Simulation summary

An O atom (bonded to 4 In; 3.87 Å from the defect) at interstitial H (charge +1; as a hydroxyl; nearest metals In at 2.6 Å, In at 2.6 Å, In at 3.0 Å, Ga at 3.0 Å and Zn at 3.3 Å) in amorphous InGaZnO4 of low density (4.75 g/cm³) was studied in LAK on r²SCAN geometries (remark: such values missed their lab check; a learned potential made the glass), where its ¹⁷O C_Q equals 1.85 MHz.